Simulation summary

zincblende gallium arsenide [F-43m, No. 216], Va_As–Si_Ga, charge +1, spin 1/2, about Cs symmetry, nucleus: As with 4 Ga at 2.45 to 2.46 Å, 6.18 Å from the atom with the most spin, mean of 2 alike | PBEsol on HSE06 geometries (remark: this charge is never the stable one; the isotropic part lacks core polarization; in a test radical the isotropic part was over 25% off the all-electron value) | isotropic ⁷⁵As hyperfine coupling a 30.4 MHz | axial ⁷⁵As hyperfine coupling b (A∥ = a + 2b) 5.47 MHz